We ran DFT-PBEsol on delta2-MoN (+2.25% biaxial strain in the (11-20) plane, other dimensions held) and found that its computed band gap is 0.00 eV. In the lab, unstrained MoN (phase not stated) shows a band gap of 0 eV (a metal, no gap). When AgCd<sub>2</sub>InS<sub>4</sub> (Pmn2<sub>1</sub>, #31) is calculated with DFT-PBEsol, the formation enthalpy is -0.52 eV per atom. We ran DFT (r2SCAN) on calcite-type NiCO<sub>3</sub> (spins ferromagnetic) and found that its lattice parameter a is 4.598 angstrom, its lattice parameter c is 14.61 angstrom, its mass per unit volume is 4.421 g/cc and its average nearest-neighbour interatomic distance is 1.444 angstrom. Experiment gives NiCO3 (calcite type, R-3c) a = 4.612, c = 14.735 Å. Experiment gives NiCO3 (rhombohedral, R-3c) a density of 4.387 g/cm³ (299 K, X-ray cell volume). When Ge2ZrTiO6 (I4mm) is calculated with DFT (LDA), the lowest optical phonon frequency at Γ (imaginary shown as negative) is -192.4 1/cm, the average high-frequency dielectric constant is 6.321, the mean long-wavelength refractive index is 2.514 and the optical anisotropy Δn (n<sub>e</sub> − n<sub>o</sub>) is -0.054.